DFT results

According to DFT (r2SCAN), tetragonal Li₂PbGeSe₄ in #121 has a lowest Γ-point phonon frequency excluding acoustic modes (imaginary reported as negative) of -35.60 cm^-1.
At the r2SCAN+D3(BJ) level, monoclinic C₈H₁₈N₂O₄ in #12 (under 1.5 GPa pressure) shows a lowest Γ-point phonon frequency excluding acoustic modes (imaginary reported as negative) of -73.59 cm^-1.